Computed values

Crystal & Case & Functional & Remark & Result \\
\hline
the reaction IrCp(CO)2* → Ir(CO)2* + (Cp)* on Si-terminated IrSi(011) (axes b < a < c) & - & harmonic transition-state theory on RPBE//rev-vdW-DF2 & - & decadic logarithm of the forward rate coefficient in s⁻¹ at 200 °C 12.8; decadic logarithm of the forward rate coefficient in s⁻¹ at 300 °C 12.9; decadic logarithm of the forward rate coefficient in s⁻¹ at 400 °C 13.0; lg(k$_{rev}$/s⁻¹) at 300 °C, site-normalised, unit coverages 1.0; log10 of the reactive sticking probability at 300 °C -3.5 \\
bond scission of adsorbed CH$_{3}$ that gives CH$_{2}$* and H* on tungsten (110) & - & harmonic transition-state theory on r2SCAN+rVV10//rev-vdW-DF2 & the same calculation in rev-vdW-DF2 missed its lab check on barriers & decadic logarithm of the forward rate coefficient in s⁻¹ at 200 °C 8.0; decadic logarithm of the forward rate coefficient in s⁻¹ at 300 °C 8.9; decadic logarithm of the forward rate coefficient in s⁻¹ at 400 °C 9.6; lg(k$_{rev}$/s⁻¹) at 300 °C, site-normalised, unit coverages 3.4 \\
reaction Mo(N(CH3)2)4* → Mo(N(CH3)2)3* + N(CH3)2* on Si-terminated tetragonal MoSi2(112) precovered with 15.7 Si per nm² & simulation cell of 1.65 nm² in the surface plane & harmonic transition-state theory on r2SCAN+rVV10//rev-vdW-DF2 & the same calculation in rev-vdW-DF2 missed its lab check on clean surfaces' barriers; the surface itself rearranges; the layer rearranges into a lower form than its reference; an adsorbed state may be short-lived; the barrier may be too high, as the path starts above the reactants' lowest state; the search may have missed a lower arrangement of the layer; the layer is metastable & decadic logarithm of the forward rate coefficient in s⁻¹ at 200 °C 6.1; decadic logarithm of the forward rate coefficient in s⁻¹ at 300 °C 7.4; decadic logarithm of the forward rate coefficient in s⁻¹ at 400 °C 8.3 \\
the reaction cyclo[CH(SiH2)CHCHCHCH]* → cyclo[CH(SiH)CHCHCHCH]* + H* on Ni-terminated δ-Ni2Si(100) (axes b < a < c) & - & harmonic transition-state theory on rev-vdW-DF2 & this method missed its lab check on barriers & decadic logarithm of the forward rate coefficient in s⁻¹ at 200 °C 11.2; decadic logarithm of the forward rate coefficient in s⁻¹ at 300 °C 11.6; decadic logarithm of the forward rate coefficient in s⁻¹ at 400 °C 11.9; lg(k$_{rev}$/s⁻¹) at 300 °C, site-normalised, unit coverages 11.9 \\
the reaction SiH3Cl* → SiH3* + Cl* on Ru/Si-terminated CsCl-type RuSi(110) & - & harmonic transition-state theory on rev-vdW-DF2 & this method missed its lab check on barriers; the saddle has no imaginary mode on a rigid slab; it probably has a faster way to split & decadic logarithm of the forward rate coefficient in s⁻¹ at 200 °C 4.7; decadic logarithm of the forward rate coefficient in s⁻¹ at 300 °C 6.1; decadic logarithm of the forward rate coefficient in s⁻¹ at 400 °C 7.1; lg(k$_{rev}$/s⁻¹) at 300 °C, site-normalised, unit coverages 8.8; log10 of the reactive sticking probability at 300 °C 0.0 \\
reaction cyclo[CH2CH2CH2CHCH2CH2CHCH]* → cod* + H* on Si-terminated PtSi(011) (axes b < a < c) & cod: 1,5-cyclooctadiene & harmonic transition-state theory on rev-vdW-DF2 & this method missed its lab check on barriers & decadic logarithm of the forward rate coefficient in s⁻¹ at 200 °C -5.8; decadic logarithm of the forward rate coefficient in s⁻¹ at 300 °C -2.4; decadic logarithm of the forward rate coefficient in s⁻¹ at 400 °C -0.1; lg(k$_{rev}$/s⁻¹) at 300 °C, site-normalised, unit coverages -2.7 \\
the reaction CHOH* → CH* + OH* on Ru(10-15) & - & harmonic transition-state theory on rev-vdW-DF2 & this method missed its lab check on barriers & decadic logarithm of the forward rate coefficient in s⁻¹ at 200 °C 7.7; decadic logarithm of the forward rate coefficient in s⁻¹ at 300 °C 8.5; decadic logarithm of the forward rate coefficient in s⁻¹ at 400 °C 9.1; lg(k$_{rev}$/s⁻¹) at 300 °C, site-normalised, unit coverages -4.8 \\
the reaction Al(CH3)2Cl* → Al(CH3)Cl* + CH3* on Al-terminated θ-CuAl2(001) precovered with 15.7 Al per nm² & 1.46 nm² cell & harmonic transition-state theory on r2SCAN+rVV10//rev-vdW-DF2 & the same calculation in rev-vdW-DF2 missed its lab check on clean surfaces' barriers; may be too fast, as any rise to the separated fragments isn't counted & decadic logarithm of the forward rate coefficient in s⁻¹ at 200 °C 11.1; decadic logarithm of the forward rate coefficient in s⁻¹ at 300 °C 11.3; decadic logarithm of the forward rate coefficient in s⁻¹ at 400 °C 11.5; log10 of the reactive sticking probability at 300 °C 0.0 \\
CH$_{3}$CH(CH$_{2}$)CH$_{3}$ transfer from Al(CH$_{3}$CH(CH$_{2}$)CH$_{3}$)3I* to the Al/Sc-terminated Al$_{3}$Sc(111) surface to give Al(CH$_{3}$CH(CH$_{2}$)CH$_{3}$)2I* and CH$_{3}$CH(CH$_{2}$)CH$_{3}$* & - & harmonic transition-state theory on RPBE//rev-vdW-DF2 & an adsorbate has partly split & decadic logarithm of the forward rate coefficient in s⁻¹ at 200 °C 5.0; decadic logarithm of the forward rate coefficient in s⁻¹ at 300 °C 6.3; decadic logarithm of the forward rate coefficient in s⁻¹ at 400 °C 7.2; lg(k$_{rev}$/s⁻¹) at 300 °C, site-normalised, unit coverages 3.5 \\
the reaction CH3CHCH2* → CH2CHCH2* + H* on Mo(110) & - & harmonic transition-state theory on rev-vdW-DF2 & this method missed its lab check on barriers & decadic logarithm of the forward rate coefficient in s⁻¹ at 200 °C 10.7; decadic logarithm of the forward rate coefficient in s⁻¹ at 300 °C 11.0; decadic logarithm of the forward rate coefficient in s⁻¹ at 400 °C 11.3; lg(k$_{rev}$/s⁻¹) at 300 °C, site-normalised, unit coverages 4.4; log10 of the reactive sticking probability at 300 °C 0.0 \\
HfCl$_{2}$(a) + H(a) → HfCl(a) + HCl(a) step on the Si termination of HfSi(210) (axis lengths b < c < a) & - & harmonic transition-state theory on r2SCAN+rVV10//rev-vdW-DF2 & the same calculation in rev-vdW-DF2 missed its lab check on barriers; freeing the products takes more than this barrier; the saddle is mainly another motion than the bond's breaking; a reactant or product has no intact minimum & log10 of the forward rate coefficient in s⁻¹ per surface site at 200 °C, for unit coverages of the reactants -17.0; log10 of the forward rate coefficient in s⁻¹ per surface site at 300 °C, for unit coverages of the reactants -11.5; log10 of the forward rate coefficient in s⁻¹ per surface site at 400 °C, for unit coverages of the reactants -7.6 \\
Al(C$_{2}$H$_{5}$)$_{2}$F* → Al(C$_{2}$H$_{5}$)$_{2}$* + F* on the Al-terminated Al$_{3}$Ti(110) surface & - & harmonic transition-state theory on rev-vdW-DF2 & this method missed its lab check on barriers & decadic logarithm of the forward rate coefficient in s⁻¹ at 200 °C 7.4; decadic logarithm of the forward rate coefficient in s⁻¹ at 300 °C 8.4; decadic logarithm of the forward rate coefficient in s⁻¹ at 400 °C 9.0; lg(k$_{rev}$/s⁻¹) at 300 °C, site-normalised, unit coverages 10.3; log10 of the reactive sticking probability at 300 °C 0.0 \\
the reaction AlH3Cl* → AlH2Cl* + H* on Al-terminated RuAl(100) & - & harmonic transition-state theory on optB88-vdW//rev-vdW-DF2 & the same calculation in rev-vdW-DF2 missed its lab check on barriers & decadic logarithm of the forward rate coefficient in s⁻¹ at 200 °C 4.1; decadic logarithm of the forward rate coefficient in s⁻¹ at 300 °C 5.8; decadic logarithm of the forward rate coefficient in s⁻¹ at 400 °C 7.0; lg(k$_{rev}$/s⁻¹) at 300 °C, site-normalised, unit coverages 9.2 \\
surface reaction CH$_{2}$C(O)CHO* + O* ⟶ CH$_{2}$C(O)CO* + OH* on the Cu(111) slab & - & harmonic transition-state theory on RPBE//rev-vdW-DF2 & - & log10 of the forward rate coefficient in s⁻¹ per surface site at 200 °C, for unit coverages of the reactants 1.9; log10 of the forward rate coefficient in s⁻¹ per surface site at 300 °C, for unit coverages of the reactants 4.0; log10 of the forward rate coefficient in s⁻¹ per surface site at 400 °C, for unit coverages of the reactants 5.4; lg(k$_{rev}$/s⁻¹) at 300 °C, site-normalised, unit coverages 3.4 \\
the reaction HCHO* → HCO* + H* on Al-terminated Al3Ta(110) & - & harmonic transition-state theory on rev-vdW-DF2 & this method missed its lab check on barriers & decadic logarithm of the forward rate coefficient in s⁻¹ at 200 °C 4.1; decadic logarithm of the forward rate coefficient in s⁻¹ at 300 °C 5.8; decadic logarithm of the forward rate coefficient in s⁻¹ at 400 °C 6.9; log10 of the reactive sticking probability at 300 °C 0.0 \\
step Al(acac)I_ads → Al(acac)_ads + I_ads on the Al/Ni-terminated NiAl(110) slab & acac: acetylacetonate & harmonic transition-state theory on RPBE//rev-vdW-DF2 & the saddle has no imaginary mode on a rigid slab; an earlier saddle may be higher & decadic logarithm of the forward rate coefficient in s⁻¹ at 200 °C 11.5; decadic logarithm of the forward rate coefficient in s⁻¹ at 300 °C 11.7; decadic logarithm of the forward rate coefficient in s⁻¹ at 400 °C 11.8; lg(k$_{rev}$/s⁻¹) at 300 °C, site-normalised, unit coverages 11.2 \\
SiClF(a) → SiF(a) + Cl(a) on NiSi(111)-Ni/Si & - & harmonic transition-state theory on RPBE//rev-vdW-DF2 & no saddle, as the path falls straight to the products & decadic logarithm of the forward rate coefficient in s⁻¹ at 200 °C 7.9; decadic logarithm of the forward rate coefficient in s⁻¹ at 300 °C 8.7; decadic logarithm of the forward rate coefficient in s⁻¹ at 400 °C 9.2; lg(k$_{rev}$/s⁻¹) at 300 °C, site-normalised, unit coverages 2.7 \\
MoF(a) → Mo(a) + F(a) dissociation step on the Si-terminated Mo$_{3}$Si(110) facet & - & harmonic transition-state theory on rev-vdW-DF2 & this method missed its lab check on barriers; the saddle has no imaginary mode on a rigid slab; an earlier saddle may be higher & decadic logarithm of the forward rate coefficient in s⁻¹ at 200 °C 0.5; decadic logarithm of the forward rate coefficient in s⁻¹ at 300 °C 2.5; decadic logarithm of the forward rate coefficient in s⁻¹ at 400 °C 3.9; lg(k$_{rev}$/s⁻¹) at 300 °C, site-normalised, unit coverages 6.9 \\
the reaction Ir(Cp)* → Ir* + (Cp)* on Ir(111) precovered with 5.8 O per nm² & 1.03 nm² cell & harmonic transition-state theory on r2SCAN+rVV10//rev-vdW-DF2 & the same calculation in rev-vdW-DF2 missed its lab check on clean surfaces' barriers; DFT didn't follow the whole path & decadic logarithm of the forward rate coefficient in s⁻¹ at 200 °C -13.7; decadic logarithm of the forward rate coefficient in s⁻¹ at 300 °C -9.5; decadic logarithm of the forward rate coefficient in s⁻¹ at 400 °C -6.5; lg(k$_{rev}$/s⁻¹) at 300 °C, site-normalised, unit coverages -3.4 \\
formation of CHNH$_{2}$* and H* from adsorbed CH$_{2}$NH$_{2}$ on (010)-oriented ScSi with Sc/Si surface termination (Miller indices for c < a < b) & - & harmonic transition-state theory on rev-vdW-DF2 & this method missed its lab check on barriers & decadic logarithm of the forward rate coefficient in s⁻¹ at 200 °C -1.7; decadic logarithm of the forward rate coefficient in s⁻¹ at 300 °C 0.9; decadic logarithm of the forward rate coefficient in s⁻¹ at 400 °C 2.7; lg(k$_{rev}$/s⁻¹) at 300 °C, site-normalised, unit coverages 5.9 \\
the reaction CH3NH* → CH3N* + H* on Hf/N-terminated HfN(100) & - & harmonic transition-state theory on optB88-vdW//rev-vdW-DF2 & the same calculation in rev-vdW-DF2 missed its lab check on barriers; the program warned about an electronic state & decadic logarithm of the forward rate coefficient in s⁻¹ at 200 °C -0.9; decadic logarithm of the forward rate coefficient in s⁻¹ at 300 °C 1.8; decadic logarithm of the forward rate coefficient in s⁻¹ at 400 °C 3.6; lg(k$_{rev}$/s⁻¹) at 300 °C, site-normalised, unit coverages 1.5 \\
CH$_{3}$C(CH$_{3}$)NCCHN(a) → CH$_{3}$C(CH$_{2}$)NCCHN(a) + H(a) on CoAl(110)-Al/Co & - & harmonic transition-state theory on RPBE//rev-vdW-DF2 & - & decadic logarithm of the forward rate coefficient in s⁻¹ at 200 °C 1.9; decadic logarithm of the forward rate coefficient in s⁻¹ at 300 °C 3.8; decadic logarithm of the forward rate coefficient in s⁻¹ at 400 °C 5.1; lg(k$_{rev}$/s⁻¹) at 300 °C, site-normalised, unit coverages 6.9 \\
SiBr(a) → Br(a) + Si(a) on the TaSi$_{2}$(10$\bar{1}$2) surface terminated by Si & - & harmonic transition-state theory on optB88-vdW//rev-vdW-DF2 & the same calculation in rev-vdW-DF2 missed its lab check on barriers; the saddle has no imaginary mode on a rigid slab; an earlier saddle may be higher & decadic logarithm of the forward rate coefficient in s⁻¹ at 200 °C 6.9; decadic logarithm of the forward rate coefficient in s⁻¹ at 300 °C 7.8; decadic logarithm of the forward rate coefficient in s⁻¹ at 400 °C 8.5; lg(k$_{rev}$/s⁻¹) at 300 °C, site-normalised, unit coverages 6.2 \\
NO* + * → N* + O* on Co(0001), with * a surface site & - & harmonic transition-state theory on optB88-vdW//rev-vdW-DF2 & the same calculation in rev-vdW-DF2 missed its lab check on barriers & decadic logarithm of the forward rate coefficient in s⁻¹ at 200 °C 3.1; decadic logarithm of the forward rate coefficient in s⁻¹ at 300 °C 4.8; decadic logarithm of the forward rate coefficient in s⁻¹ at 400 °C 6.0; lg(k$_{rev}$/s⁻¹) at 300 °C, site-normalised, unit coverages -9.2 \\
bond scission of adsorbed CH$_{3}$C(O)CHC(CH$_{2}$)O that gives CH$_{2}$C(O)CHC(CH$_{2}$)O* and H* on platinum (111) & - & harmonic transition-state theory on rev-vdW-DF2 & this method missed its lab check on barriers & decadic logarithm of the forward rate coefficient in s⁻¹ at 200 °C 5.0; decadic logarithm of the forward rate coefficient in s⁻¹ at 300 °C 6.2; decadic logarithm of the forward rate coefficient in s⁻¹ at 400 °C 7.1; lg(k$_{rev}$/s⁻¹) at 300 °C, site-normalised, unit coverages 5.4 \\
MoOBr$_{2}$* → MoOBr* + Br* on the Mo/N-terminated β-Mo$_{2}$N(001) surface & - & harmonic transition-state theory on rev-vdW-DF2 & this method missed its lab check on barriers & decadic logarithm of the forward rate coefficient in s⁻¹ at 200 °C 9.2; decadic logarithm of the forward rate coefficient in s⁻¹ at 300 °C 9.8; decadic logarithm of the forward rate coefficient in s⁻¹ at 400 °C 10.2; lg(k$_{rev}$/s⁻¹) at 300 °C, site-normalised, unit coverages 1.1 \\
CH$_{3}$O(a) → HCHO(a) + H(a) on RhAl(110)-Al/Rh & - & harmonic transition-state theory on r2SCAN+rVV10//rev-vdW-DF2 & the same calculation in rev-vdW-DF2 missed its lab check on barriers & decadic logarithm of the forward rate coefficient in s⁻¹ at 200 °C 3.8; decadic logarithm of the forward rate coefficient in s⁻¹ at 300 °C 5.3; decadic logarithm of the forward rate coefficient in s⁻¹ at 400 °C 6.4; lg(k$_{rev}$/s⁻¹) at 300 °C, site-normalised, unit coverages 7.4 \\
c-[C(C)CHCHCHCH]* + O* → c-[C(C)CCHCHCH]* + OH* on Rh(211) & - & harmonic transition-state theory on RPBE//rev-vdW-DF2 & - & log10 of the forward rate coefficient in s⁻¹ per surface site at 200 °C, for unit coverages of the reactants -4.0; log10 of the forward rate coefficient in s⁻¹ per surface site at 300 °C, for unit coverages of the reactants -1.1; log10 of the forward rate coefficient in s⁻¹ per surface site at 400 °C, for unit coverages of the reactants 1.0; lg(k$_{rev}$/s⁻¹) at 300 °C, site-normalised, unit coverages 2.4 \\
the reaction Al(Me-amd)Cl* → AlCl* + Me-amd* on Al/Ir-terminated IrAl(110) & Me-amd: N,N'-dimethylacetamidinate & harmonic transition-state theory on RPBE//rev-vdW-DF2 & - & decadic logarithm of the forward rate coefficient in s⁻¹ at 200 °C 10.2; decadic logarithm of the forward rate coefficient in s⁻¹ at 300 °C 10.6; decadic logarithm of the forward rate coefficient in s⁻¹ at 400 °C 10.9; lg(k$_{rev}$/s⁻¹) at 300 °C, site-normalised, unit coverages 9.4 \\
adsorbed MoF$_{6}$ + adsorbed Si → adsorbed MoF$_{5}$ + adsorbed SiF on Si-terminated Mo$_{5}$Si$_{3}$(110) & - & harmonic transition-state theory on r2SCAN+rVV10//rev-vdW-DF2 & the same calculation in rev-vdW-DF2 missed its lab check on barriers; the saddle is only one stage's, and another may be higher; DFT didn't follow the whole path & log10 of the forward rate coefficient in s⁻¹ per surface site at 200 °C, for unit coverages of the reactants 2.8; log10 of the forward rate coefficient in s⁻¹ per surface site at 300 °C, for unit coverages of the reactants 4.7; log10 of the forward rate coefficient in s⁻¹ per surface site at 400 °C, for unit coverages of the reactants 6.0; lg(k$_{rev}$/s⁻¹) at 300 °C, site-normalised, unit coverages -8.6 \\
I elimination from adsorbed cyclo[CH(SiI$_{2}$)CHCHCHCH] to adsorbed cyclo[CH(SiI)CHCHCHCH] plus adsorbed I on the Si-terminated CoSi$_{2}$(111) surface & - & harmonic transition-state theory on optB88-vdW//rev-vdW-DF2 & the same calculation in rev-vdW-DF2 missed its lab check on barriers; the saddle has no imaginary mode on a rigid slab & decadic logarithm of the forward rate coefficient in s⁻¹ at 200 °C 12.3; decadic logarithm of the forward rate coefficient in s⁻¹ at 300 °C 12.4; decadic logarithm of the forward rate coefficient in s⁻¹ at 400 °C 12.5; lg(k$_{rev}$/s⁻¹) at 300 °C, site-normalised, unit coverages 8.9 \\
BO(a) → B(a) + O(a) dissociation step on the Si-terminated NbSi$_{2}$(10$\bar{1}$2) facet & - & harmonic transition-state theory on r2SCAN+rVV10//rev-vdW-DF2 & the same calculation in rev-vdW-DF2 missed its lab check on barriers & decadic logarithm of the forward rate coefficient in s⁻¹ at 200 °C 5.2; decadic logarithm of the forward rate coefficient in s⁻¹ at 300 °C 6.5; decadic logarithm of the forward rate coefficient in s⁻¹ at 400 °C 7.4 \\